DFT results

HSE06 predicts that rhombohedral Cr3Zn3O8 (space group R-3m) has a calculated energy band gap of 0.44 eV.
HSE06+SOC gives negative charge carriers (e⁻) in tetragonal TiPbO4 (space group I41md) a thermopower S with 1e+18 carriers/cm³ at 900 K of -588 μV K⁻¹, a thermopower S with 1e+19 carriers/cm³ at 900 K of -393 μV K⁻¹, a thermopower S with 1e+20 carriers/cm³ at 900 K of -221 μV K⁻¹ and a thermopower S with 1e+21 carriers/cm³ at 900 K of -97 μV K⁻¹.
r2SCAN gives hexagonal Os3Th7 (space group P63mc) an EFG tensor eigenvalue Vzz for Os of 22.4 ×10²¹ V/m², an Os-site field-gradient asymmetry parameter of 0.90, a magnitude of CQ(Os) of 467 MHz and a highest Os NQR frequency of 263 MHz.
DD-RSH-CAM gives a tellurium vacancy defect (VTe) in orthorhombic ScCuBaTe2Se (space group Cmcm) (remark: further charges may be stable) a (+2/0) CTL above the VBM of 0.87 eV and a (+2/0) CTL below the CBM of 0.35 eV.
r²SCAN+U predicts that monoclinic CrK2RbF8 (space group P2/m) has an electron effective mass along b of 10 m_0 and an electron effective mass along the a axis of 13 m_0.
r²SCAN with HSE06 band edges predicts that a manganese-on-hafnium substitution (MnHf) in orthorhombic SnHfO4 (space group Cmmm) (remark: further charges may be stable) has an emission linewidth at 300 K for hole capture by the -1 charge state of 0.63 eV.
r²SCAN+U gives AgCoIrO6 (space group P-31c) an EFG tensor eigenvalue Vzz for Ir of -2.24 ×10²¹ V/m², an Ir-site field-gradient asymmetry parameter of 0.62, a magnitude of CQ(Ir) of 44.2 MHz and a highest Ir NQR frequency of 23.5 MHz.
r²SCAN+SOC gives tetragonal In2Ir2CoFeTi2 (space group P-4m2) a Fe orbital moment for magnetization along the c axis of 0.082 μB, a Co orbital moment for magnetization along the c axis of 0.043 μB, a m_orb(Fe) for M ∥ [110] of 0.081 μB and a m_orb(Co) for M ∥ [110] of 0.044 μB.
r2SCAN predicts that rhombohedral MgCa2N (space group R-3m) has a T_vis of a 10 nm film of 59 %.
r2SCAN predicts that the 197Au Mössbauer spectrum of Sr2AuZnN (space group P21/m) has an electric quadrupole splitting at the gold nucleus of 2.80 mm/s, an EFG tensor eigenvalue Vzz for Au of 23.8 ×10²¹ V/m² and an Au-site field-gradient asymmetry parameter of 0.84.
r2SCAN predicts that hexagonal InPdEr (space group P-62m) has a spectral width of the hyperbolic regime of 0.00 eV.
r2SCAN predicts that monoclinic TiPu3Li4S8 (space group C2/m) has a μ_0M_s of 0.58 T.
r2SCAN gives the 197Au Mössbauer spectrum of La2Ni4AuSn3 (space group P-4m2) an electric quadrupole splitting at the gold nucleus of 1.66 mm/s, an EFG tensor eigenvalue Vzz for Au of 15.6 ×10²¹ V/m² and an Au-site field-gradient asymmetry parameter of 0.00.
r²SCAN shifted to the HSE06 gap predicts that orthorhombic IrKTeO6 (space group Imma) has an α at 589 nm (direct transitions only) of 50 per μm.
HSE06 gives monoclinic HfPu2Rb3Te6 (space group C2/m) a calculated energy band gap of 0.16 eV.
r2SCAN predicts that Mo3Rh2Pt2 (space group P-1) has an EFG tensor eigenvalue Vzz for Pt of 4.02 ×10²¹ V/m² and a Pt-site field-gradient asymmetry parameter of 0.18.
r2SCAN predicts that tetragonal IrTiSr (space group P4/nmm) (remark: elastically unstable) has an elastic stiffness constant C11 of 60.5 GPa, an elastic stiffness constant C12 of 79.0 GPa, an elastic stiffness constant C13 of 24.4 GPa, an elastic stiffness constant C33 of 16.7 GPa, an elastic stiffness constant C44 of 18.2 GPa and an elastic stiffness constant C66 of 30.9 GPa.
r²SCAN with HSE06 band edges predicts that a chlorine-on-oxygen substitution (ClO) in orthorhombic strontium lutetium oxide (space group Pnma) (Wyckoff position 4c at (0.48, 0.25, 0.28), growth conditions giving the defect its lowest formation energy) (remark: further charges may be stable) has an E_form (EF at midgap) of 0.83 eV.
r2SCAN predicts that the 197Au Mössbauer parameters of rhombohedral SnAlAu2 (space group R-3m) has an electric quadrupole splitting at the gold nucleus of -1.87 mm/s, an EFG tensor eigenvalue Vzz for Au of -17.6 ×10²¹ V/m² and an Au-site field-gradient asymmetry parameter of 0.00.
HSE06 gives Hf on Al's site next to a vacancy of O in theta-Al2O3 (space group C2/m) (remark: shallow levels aren't counted) a lowest stable charge state of -1 e.
r2SCAN gives the 197Au Mössbauer spectrum of AgAu2Zn (space group Cmmm) an electric quadrupole splitting at the gold nucleus of 0.98 mm/s, an EFG tensor eigenvalue Vzz for Au of 8.02 ×10²¹ V/m² and an Au-site field-gradient asymmetry parameter of 0.97.
HSE06 predicts that Cl on O's site in AuOF (space group R-3) has a (0/-1) CTL above the VBM of 2.70 eV and a (0/-1) CTL below the CBM of 0.52 eV.
r2SCAN gives tetragonal Ga2AgY5 (space group I4/mcm) a total DOS at the Fermi energy of 0.50 per eV per atom and an unrenormalized Sommerfeld coefficient γ0 of 9.44 mJ/(mol K²).
r²SCAN+rVV10 predicts that cubic Hg3MgTe4 (space group P-43m) has an EFG tensor eigenvalue Vzz for Hg of 1.13 ×10²¹ V/m², a Hg-site field-gradient asymmetry parameter of 0.00, a magnitude of CQ(Hg) of 10.6 MHz and a highest Hg NQR frequency of 5.30 MHz.